[RPBE//rev-vdW-DF2] the reaction Ir(C2H4)2(acac)* → Ir(C2H4)2* + acac* on Ir(211) precovered with 6.6 CH3 per nm², 1.82 nm² cell, acac: acetylacetonate (remark: the barrier may be far too high, as the path may not begin at the reactant's lowest pose; DFT didn't follow the whole path; the reactant is unbound in this method, so this means little): E_TS − E_IS, with the adsorbed reactant as initial state = 3.60 eV
[rev-vdW-DF2] dissociation of adsorbed (CH3)2NNH2 into adsorbed CH3N(CH2)NH2 and H on Mo(110) with 2.3 preadsorbed Cp ligands per nm², 1.75 nm² cell (remark: this method missed its lab check on clean surfaces' barriers): E_TS − E_IS, with the adsorbed reactant as initial state = 0.39 eV
[optB88-vdW//rev-vdW-DF2] dissociation of adsorbed cyclo[C(O)CCH2CHCHCCHCH] into cyclo[C(O)CCHCHCHCCHCH]* and H* on Rh(100) (remark: the same calculation in rev-vdW-DF2 missed its lab check): E_TS − E_IS, with the adsorbed reactant as initial state = 0.91 eV
[RPBE//rev-vdW-DF2] splitting of SiH(CH3)3* into SiH(CH3)2* and CH3* on the (0001) face of ruthenium with preadsorbed chlorine at 5.9 × 10¹⁴ cm⁻², 1.02 nm² cell (remark: the barrier may be too high, as the path starts above the reactants' lowest state; only an estimate, as no saddle converged; the reactant is unbound in this method, so this means little): E_TS − E_IS, with the adsorbed reactant as initial state = 1.28 eV